Compound & Space group & Case & Theory & Remark & Core-level Nb 3d binding-energy shift (relative to Nb on Zr's site at charge +1) [eV] & Initial-state part of the Nb 3d shift (relative to Nb on Zr's site at charge +1) [eV] & Final-state (screening) part of the Nb 3d shift (relative to Nb on Zr's site at charge +1) [eV] \\
\hline
monoclinic ZrO2 & P21/c & Nb on Zr's site next to interstitial O, charge -1, atom: Nb with 8 O at 1.94 to 2.48 Å, part of the defect & r2SCAN ΔSCF & such values missed their lab check, which had only other elements & -0.70 & -0.62 & -0.08 \\